{"formula": "reaction chd* → cyclo[CH2CHCHCHCHCH]* + H* on Ru(0001) precovered with 11.8 H per nm²", "case": "1.02 nm² cell, chd: 1,3-cyclohexadiene", "xc": "rev-vdW-DF2", "remark": "this method missed its lab check on clean surfaces' barriers", "ETS − EIS, with the adsorbed reactant as initial state [eV]": 0.27, "ΔETS relative to the clean surface (gas-phase reference for both) [eV]": 0.98}